Simulation summary

Formula, Symmetry, Case, Method, Lowest optical phonon frequency at Γ (imaginary shown as negative) [cm-1]
CdZnHg2STe3, Amm2, -, r2SCAN, 20.30
cubic BaOsO3, -, at 4 gigapascals, HSE06, 132.2
Hf3CN2, P-62m, -, PBEsol, 62.43
MgHgS2, Pmn2_1, -, r2SCAN, 26.44
HfZrTi2Si2, Cm, -, PET-MAD-S 1.6 (machine-learned potential), 122.5
NiBi2, C2/m, at 1.5 gigapascals, r2SCAN, 54.68
MgHfPtZn, F-43m, -, PBEsol, 96.66
InBiS, P21/m, -, PBEsol, 32.09